{"formula": "trigonal O9ScSr3Ti2", "sg": "P-3m1", "xc": "DFT-r2SCAN", "absorption cross section per particle volume (C_abs/V) for a small sphere immersed in water, 400 to 700 nm [μm²/μm³]": 0.24, "absorption cross section per particle volume (C_abs/V) for a small sphere immersed in water, 700 to 1350 nm [μm²/μm³]": 1.9}
{"formula": "monoclinic As2PdSn4", "sg": "C2/m", "xc": "r²SCAN+rVV10", "absorption cross section per particle volume (C_abs/V) for a small sphere immersed in water, 400 to 700 nm [μm²/μm³]": 13, "absorption cross section per particle volume (C_abs/V) for a small sphere immersed in water, 700 to 1350 nm [μm²/μm³]": 5.8}
{"formula": "orthorhombic CPdTi3", "sg": "Cmcm", "xc": "DFT-r2SCAN", "absorption cross section per particle volume (C_abs/V) for a small sphere immersed in water, 400 to 700 nm [μm²/μm³]": 17, "absorption cross section per particle volume (C_abs/V) for a small sphere immersed in water, 700 to 1350 nm [μm²/μm³]": 5.0}
{"formula": "hexagonal Ge3Rh6SiSr", "sg": "P-6m2", "xc": "DFT-r2SCAN", "absorption cross section per particle volume (C_abs/V) for a small sphere immersed in water, 400 to 700 nm [μm²/μm³]": 15, "absorption cross section per particle volume (C_abs/V) for a small sphere immersed in water, 700 to 1350 nm [μm²/μm³]": 4.7}
{"formula": "Ni3Pd3Ge2Si", "sg": "P-62m", "xc": "DFT-r2SCAN", "absorption cross section per particle volume (C_abs/V) for a small sphere immersed in water, 400 to 700 nm [μm²/μm³]": 15, "absorption cross section per particle volume (C_abs/V) for a small sphere immersed in water, 700 to 1350 nm [μm²/μm³]": 4.3}
{"formula": "hexagonal CuSmSn", "sg": "P63mc", "xc": "DFT-r2SCAN", "absorption cross section per particle volume (C_abs/V) for a small sphere immersed in water, 400 to 700 nm [μm²/μm³]": 15, "absorption cross section per particle volume (C_abs/V) for a small sphere immersed in water, 700 to 1350 nm [μm²/μm³]": 2.9}
{"formula": "monoclinic Ca2CuPt", "sg": "P21/m", "xc": "DFT-r2SCAN", "absorption cross section per particle volume (C_abs/V) for a small sphere immersed in water, 400 to 700 nm [μm²/μm³]": 24, "absorption cross section per particle volume (C_abs/V) for a small sphere immersed in water, 700 to 1350 nm [μm²/μm³]": 8.3}
{"formula": "orthorhombic PSn5Te4", "sg": "Imm2", "xc": "r²SCAN+rVV10", "absorption cross section per particle volume (C_abs/V) for a small sphere immersed in water, 400 to 700 nm [μm²/μm³]": 9.7, "absorption cross section per particle volume (C_abs/V) for a small sphere immersed in water, 700 to 1350 nm [μm²/μm³]": 1.6}
{"formula": "monoclinic Ru2Y2Zn3", "sg": "C2/m", "xc": "DFT-r2SCAN", "absorption cross section per particle volume (C_abs/V) for a small sphere immersed in water, 400 to 700 nm [μm²/μm³]": 15, "absorption cross section per particle volume (C_abs/V) for a small sphere immersed in water, 700 to 1350 nm [μm²/μm³]": 5.3}
{"formula": "La2Pt4Zn5", "sg": "Fmmm", "xc": "DFT-r2SCAN", "absorption cross section per particle volume (C_abs/V) for a small sphere immersed in water, 400 to 700 nm [μm²/μm³]": 19, "absorption cross section per particle volume (C_abs/V) for a small sphere immersed in water, 700 to 1350 nm [μm²/μm³]": 5.6}
{"formula": "hexagonal InSb2Zr6", "sg": "P-62m", "xc": "DFT-r2SCAN", "absorption cross section per particle volume (C_abs/V) for a small sphere immersed in water, 400 to 700 nm [μm²/μm³]": 16, "absorption cross section per particle volume (C_abs/V) for a small sphere immersed in water, 700 to 1350 nm [μm²/μm³]": 3.9}
{"formula": "cubic P3Sc4", "sg": "I-43d", "xc": "DFT-r2SCAN", "absorption cross section per particle volume (C_abs/V) for a small sphere immersed in water, 400 to 700 nm [μm²/μm³]": 15, "absorption cross section per particle volume (C_abs/V) for a small sphere immersed in water, 700 to 1350 nm [μm²/μm³]": 9.7}